First-principles data

At the GGA-PBE level, chalcopyrite zinc tin arsenide (No. 122) (at 3 GPa) shows a volume change of -4.879 %.
According to GGA-PBEsol, CoNi₂Cu (No. 160) (-1.2% uniaxial strain along [11-20]) has a density of states within about 0.2 eV of the Fermi energy of 1.081 states/eV per atom, a mean Fermi speed of 2.848 10⁵ m/s, a spin polarization P close to the Fermi level of -66.32 % and a largest on-site spin moment of 1.639 μ_B.